First-principles data

[r²SCAN] ScNi2B2C (scandium nickel borocarbide) in P4/mmm: enthalpy of formation = -0.10 eV atom⁻¹